Calculated properties

Task: estimate the r²SCAN+rVV10 result for CsLuP2Se7 (space group C2).
Answer: density of states effective mass for electrons 0.71 m0, Nc at 300 K 1.5e+19 cm⁻³, E_CB2 − E_CB1 0.64 eV, hole effective mass 2.0 m0, hole density-of-states effective mass 1.9 m0 and Nv at 300 K 6.7e+19 cm⁻³

Q: What does r²SCAN give for HfInCsF6 (space group P312, #149)?
A: The density of states effective mass for electrons is 1.7 m0, the Nc at 300 K is 5.8e+19 cm⁻³, the E_CB2 − E_CB1 is 1.48 eV, the hole effective mass is 6.7 m0, the hole density-of-states effective mass is 9.0 m0 and the Nv at 300 K is 6.8e+20 cm⁻³.

Q: What does r²SCAN give for RaCdF4 (space group Cmc21)?
A: The density of states effective mass for electrons is 0.51 m0, the Nc at 300 K is 9.1e+18 cm⁻³, the E_CB2 − E_CB1 is 2.18 eV, the hole effective mass is 1.9 m0, the hole density-of-states effective mass is 8.9 m0 and the Nv at 300 K is 6.6e+20 cm⁻³.

Task: estimate the r²SCAN result for SrMgOsO6 (space group P312).
Answer: density of states effective mass for electrons 1.1 m0, Nc at 300 K 3e+19 cm⁻³, E_CB2 − E_CB1 0.50 eV, hole effective mass 7.3 m0, hole density-of-states effective mass 16 m0 and Nv at 300 K 1.6e+21 cm⁻³

Q: What does r²SCAN+rVV10 give for Cs2NaCuCl6 (space group Fm-3m)?
A: The density of states effective mass for electrons is 1.6 m0, the Nc at 300 K is 4.9e+19 cm⁻³, the energy of the next same-spin conduction band above the lowest conduction band is 0.23 eV, the hole effective mass is 2.5 m0, the hole density-of-states effective mass is 4.4 m0 and the Nv at 300 K is 2.3e+20 cm⁻³.

Task: estimate the r²SCAN result for CsSbAs2O8 (space group P-3, #147).
Answer: density of states effective mass for electrons 0.68 m0, Nc at 300 K 1.4e+19 cm⁻³, E_CB2 − E_CB1 2.11 eV, hole effective mass 4.9 m0, hole density-of-states effective mass 10 m0 and Nv at 300 K 7.9e+20 cm⁻³

Q: What does r²SCAN+U give for VRb3F6 (space group P-1, #2)?
A: The density of states effective mass for electrons is 21 m0, the Nc at 300 K is 2.4e+21 cm⁻³, the energy of the next same-spin conduction band above the lowest conduction band is 1.86 eV, the separation between the spin-up and spin-down conduction band minima is 1.25 eV, the hole density-of-states effective mass is 22 m0 and the Nv at 300 K is 2.6e+21 cm⁻³.

Task: estimate the r²SCAN result for Ag2ZnSiS4 (space group Pc).
Answer: density of states effective mass for electrons 0.23 m0, Nc at 300 K 2.8e+18 cm⁻³, E_CB2 − E_CB1 1.00 eV, hole effective mass 1.2 m0, hole density-of-states effective mass 1.1 m0 and Nv at 300 K 2.8e+19 cm⁻³